DFT results

Crystal & Symmetry & Case & Functional & Remark & Result \\
\hline
Y₃CuSnS₇ & P6₃ & bismuth dopant on a sulfur site (Bi_S) (site 1 of 3), 1 in 14 & MS-PBEl & - & net magnetic moment of the simulation cell (spin only) 1 Bohr magnetons; maximum atom-resolved spin moment 0.290 Bohr magnetons \\
wurtz-stannite AgCd₂GaS₄ & - & bismuth dopant on a sulfur site (Bi_S) (site 3 of 3), 1 in 16 & N12 & - & net magnetic moment of the simulation cell (spin only) 0.997 Bohr magnetons \\
CsCl-type TiZn & - & neutral titanium antisite on the zinc site (Ti_Zn), 32-atom cell & PBEsol & doubtful: the moment doesn't fit the electron count, so bands are partly filled on this k-mesh & net magnetic moment of the simulation cell (spin only) 1.484 Bohr magnetons; maximum atom-resolved spin moment 0.546 Bohr magnetons \\
LiSc₂RuO₆ & P2₁/c & zirconium dopant on a scandium site (Zr_Sc), 1 in 8 & optB88-vdW & not the ground state & net magnetic moment of the simulation cell (spin only) 11 Bohr magnetons; maximum atom-resolved spin moment 1.763 Bohr magnetons \\